DFT results

With AK13, we obtain for Bi substituting for Cd in RbCdZrF7 in Cmcm (1 in 4) a net spin magnetization integrated over the cell of 1 Bohr magnetons and a largest single-site spin moment (m_max) of 0.532 Bohr magnetons.
With DFT-LDA, we obtain for ordered Ta0.5Nb0.5N in P-3m1 a density of states N(E) averaged over approximately EF ± 0.4 eV of 0.297 states/eV per atom.
Calculations on Se substituting for Sb (site 3 of 3) in Ga6AlAs4Sb3 in Cm (1 in 9) with r2SCAN+SOC (remark: doubtful: it includes the strain energy of another functional's geometry) yield a substitutional energy of -0.12 eV.
Calculations on a (11-20) slab of GaSiO3 in P-31m (4.7 Å thick film) with TASK (remark: doubtful: the cells may differ in a second way, such as a distortion that only some of them made, so their differences needn't come from the stated change) yield an IP of 7.28 eV.